DFT results

MoCl5 adsorbed on a full inhibitor layer of iodoethane (bound by EtI → C2H4* + I* + ½ H2; 2.7 per nm²), less one molecule per cell, on bare W(110) (1.48 nm² cell) was studied in optB88-vdW//r2SCAN+rVV10 (remark: not checked against measurements; the inhibitors move aside, over an unknown barrier; the reference layer relaxed to a lower form), where its molecular ΔE_ads (negative for binding) equals -5.43 eV.
Within ωB97M-V//r2SCAN+rVV10, Mo(CO)6 adsorbed on a full inhibitor layer of ethanol (bound by EtOH + OH* → C2H5O* + H2O; 5.4 per nm²) on amorphous Al2O3 with 7.2×10¹⁴ OH/cm² (slab cell with a surface area of 1.11 nm²) (remark: not checked against measurements; one patch of a glass that a learned potential made; the slab has a lower form) is found to have a molecular ΔE_ads (negative for binding) of -0.66 eV.
Within HSE06-D3(BJ)//r2SCAN+rVV10, octylphosphonic acid adsorbed on amorphous SiO2 with 4.1 OH per nm² (2.90 nm² cell) (remark: not checked against measurements; one patch of a glass that a learned potential made; the slab has a lower form) is found to have a molecular ΔE_ads (negative for binding) of -1.92 eV.
Within r2SCAN+rVV10, MoCl5 adsorbed on a full inhibitor layer of pinacolborane (bound by HBpin → BC6H12O2* + ½ H2; 2.6 per nm²) on clean (110) surface of molybdenum (slab cell with a surface area of 1.54 nm²) (remark: not checked against measurements; the adsorbed precursor is ionized, so this holds only at about one per cell) is found to have a molecular ΔE_ads (negative for binding) of -2.23 eV.
Within optB88-vdW//r2SCAN+rVV10, HfI4 adsorbed on a full inhibitor layer of (dimethylamino)trimethylsilane (bound by SiMe3(NMe2) → SiC5H14N* + ½ H2; 1.9 per nm²) on clean (0001) surface of ruthenium (slab cell with a surface area of 1.57 nm²) (remark: not checked against measurements) is found to have a molecular ΔE_ads (negative for binding) of -0.54 eV.
P-toluidine adsorbed on a-Si3N4 slab terminated by NH2 (4.3 nm⁻²) and NH (4.3 nm⁻²) (slab cell with a surface area of 1.16 nm²) was studied in HSE06-D3(BJ)//r2SCAN+rVV10 (remark: not checked against measurements; one patch of a glass that a learned potential made; the slab has a lower form), where its molecular ΔE_ads (negative for binding) equals -1.00 eV.